Q: What does BEEF-vdW give for a two-dimensional structure of ordered SnSe₁.₅Te₀.₅ in Pmn2₁, no. 31 (number of layers: 2) (remark: doubtful)?
A: The electron affinity χ is 5.47 eV.

Q: What does PBEsol+D3(BJ) give for LaAuS₂(0 1 0) in C2/m, no. 12 (thickness t = 6.9 Å)?
A: The electron affinity χ is 3.31 eV.

Q: What does PBEsol give for ordered In₀.₅GaAl₀.₅Se₃(0 0 1) in C2/c, no. 15 (thickness t = 13.0 Å)?
A: The electron affinity χ is 4.86 eV.

Task: estimate the r2SCAN result for the (100) surface of ScCuSSe in C2/m (18.6 Å film).
Answer: electron affinity χ 3.96 eV

Q: What does PBEsol give for LaInPo₂(1 1 0) in Amm2, no. 38 (thickness t = 9.7 Å)?
A: The electron affinity χ is 3.39 eV.

Task: estimate the HSEsol result for a two-dimensional structure of ordered HfSSe₀.₅Te₀.₅ in Pm, no. 6 (number of layers: 2) (remark: doubtful).
Answer: electron affinity χ 5.11 eV

Q: What does r2SCAN give for ScBN₂(0 0 1) in C2/m, no. 12 (thickness t = 4.9 Å)?
A: The electron affinity χ is 4.50 eV.

Q: What does WC give for MgPbSe₂(1 0 0) in C2/m, no. 12 (thickness t = 4.0 Å)?
A: The electron affinity χ is 2.67 eV.

Experiment gives SnS (Pnma) an electron affinity of 3.65 eV (single crystal, 300 K, XPS and IPES).
Task: estimate the PBEsol result for the (0 0 1) facet of SnS (stannous sulfide) in P4/nmm, no. 129 (thickness t = 17.2 Å).
Answer: electron affinity χ 3.59 eV

Q: What does HSE06 give for a two-dimensional structure of Zr₃S₅Te?
A: The electron affinity χ is 4.94 eV.

Task: estimate the HSE06 result for a sheet of HfZrTi2S8.
Answer: electron affinity χ 5.42 eV

Q: What does HSE06 give for the (110) surface of lautite (CuAsS) in Pnma (5.3 Å film)?
A: The electron affinity χ is 4.86 eV.

Q: What does r2SCAN give for InGa₂As₂Sb(1 0 0) in I4̄m2, no. 119 (thickness t = 10.5 Å)?
A: The electron affinity χ is 4.11 eV.

Q: What does r2SCAN give for the (11-20) surface of Ga4N3P in R3m (6.7 Å film)?
A: The electron affinity χ is 4.10 eV.

Task: estimate the BEEF-vdW result for Sc₂SiSe(112̄0) in R3̄m, no. 166 (thickness t = 3.8 Å).
Answer: electron affinity χ 4.11 eV

Task: estimate the HSE06 result for zircon scandium orthovanadate(1 1 0) (thickness t = 4.8 Å).
Answer: electron affinity χ 4.45 eV

Q: What does HISS give for Sr₂SnS₃(1 1 0) in C2/c, no. 15 (thickness t = 10.8 Å)?
A: The electron affinity χ is 1.63 eV.

Q: What does HSE06 give for the (100) surface of MgTl2SiSe4 in I-42m (4.0 Å film)?
A: The electron affinity χ is 4.66 eV.

Task: estimate the sX-LDA result for the (11-20) surface of SrGa2Si2 in P-3m1 (8.4 Å film) (remark: doubtful: this k-mesh is coarse for a metal).
Answer: electron affinity χ 3.36 eV

Task: estimate the HSE06@PBE result for Zn₂CdO₃(1 1 0) in Cmc2₁, no. 36 (thickness t = 10.1 Å).
Answer: electron affinity χ 4.80 eV

Q: What does r2SCAN+rVV10 give for a sheet of MnS2O6F2 in P-3 (2 layers)?
A: The electron affinity χ is 2.30 eV.

Task: estimate the rev-vdW-DF2 result for a two-dimensional structure of ordered MoS₁.₄Se₀.₂Te₀.₄ in Cm, no. 8 (1 layer thick) (remark: doubtful).
Answer: electron affinity χ 4.10 eV

Q: What does HSE06+D3 give for a two-dimensional structure of ZrS₂ (zirconium disulphide) in R3̄m, no. 166 (number of layers: 2)?
A: The electron affinity χ is 5.18 eV.

Measurements on La2O3 (P-3m1) find an electron affinity of 1.9 eV.
Q: What does r2SCAN+D4 give for the (0001) facet of La₂O₃ (lanthanum sesquioxide) in R3̄c, no. 167 (thickness t = 5.1 Å)?
A: The electron affinity χ is 0.69 eV.

Task: estimate the HSE06 result for the (010) surface of AgTlS in Pnma (4.3 Å film).
Answer: electron affinity χ 2.23 eV

Q: What does revTPSS give for MgPbSnSe₃(112̄0) in P3m1, no. 156 (thickness t = 4.1 Å)?
A: The electron affinity χ is 3.10 eV.

Q: What does HSE06 give for the (110) surface of Co2V2O7 in C2/m (9.8 Å film)?
A: The electron affinity χ is 4.50 eV.

Q: What does optPBE-vdW give for ordered Cd₀.₆Zn₀.₄S₀.₂Se₀.₈(112̄0) in R3m, no. 160 (thickness t = 4.1 Å)?
A: The electron affinity χ is 4.00 eV.

Q: What does SCAN+rVV10 give for Sc₂MoO₆(0 0 1) in P4₂/mnm, no. 136 (thickness t = 4.6 Å)?
A: The electron affinity χ is 2.39 eV.

Q: What does r2SCAN+D3(BJ)-ATM give for β-NaFeO2-type lithium indium disulfide(1 0 0) (thickness t = 3.4 Å)?
A: The electron affinity χ is 3.52 eV.

Q: What does r2SCAN+D4 give for ordered Mg₀.₅Cd₀.₅Te(1 1 0) in Pmc2₁, no. 26 (thickness t = 7.9 Å)?
A: The electron affinity χ is 3.41 eV.

Task: estimate the HSE06 result for a neutral tellurium vacancy (site 6 of 6) in a sheet of InGa₂Te₃ (periodic cell with 36 atoms).
Answer: electron affinity χ 3.98 eV